Calculated properties

A C atom (in a molecule with no bond to the surface; bonded to 2 H and 2 C; one of 2 alike) of intact adsorbed BuSH on (101) face of alpha-cristobalite SiO2 carrying 4.9 hydroxyls per square nanometre as single silanols (adsorbed at an areal density of 0.61/nm²) was studied in PBEsol ΔSCF on r2SCAN+rVV10 geometries (remark: its lab check passed, but had no case like this), where its core-level C 1s binding energy (from the vacuum level of the adsorbate-free surface, calibrated to one measured line) equals 290.25 eV.